Simulation summary

Formula & Space group & Theory & ρ [g/cm^3] & Average nearest-neighbor distance ⟨dNN⟩ [Å] & Length of lattice vector a [Å] & Lattice parameter c [Å] & Average distance from the Cd site to its 4 nearest neighbors [Å] \\
\hline
rhombohedral Mg2Cd3SeTe4 & R3m, no. 160 & PBE & 4.747 & 2.772 & 4.594 & 56.00 & 2.828 \\